a-SiO2 (4.1 OH/nm²), band of the bend of OH bonded to Si (mixed with the motion of the slab's own bonds; the 3rd highest in wavenumber of 3 such; one mode per cell) at the reacting site before the step O-H* + SiMe3(OEt) → O-SiMe2(OEt)* + CH4, 1.5 nm² surface cell by GGA-PBEsol (remark: such values missed their lab check in r2SCAN+rVV10; one small patch, and a learned potential made the glass; less sure, as it couples to atoms that were held) -> harmonic frequency ω 814 1/cm